Simulation summary

| crystal | space group | system | method | length of the most stretched Cd–Te bond at 12.5% tensile strain [Å] | length of the most stretched Cd–Te bond at 15% tensile strain [Å] | length of the most stretched Cd–Te bond at 17.5% tensile strain [Å] | length of the most stretched Cd–Te bond at 19% tensile strain [Å] | length of the most stretched Cd–Te bond at 20% tensile strain [Å] | length of the most stretched Cd–Te bond at 21.2% tensile strain [Å] |
|---|---|---|---|---|---|---|---|---|---|
| cubic cadmium telluride (CdTe) | F-43m | tensile axis ∥ [211], all other σij = 0 | DFT-r2SCAN | 2.978 | 3.029 | 3.098 | 3.163 | 3.207 | 3.276 |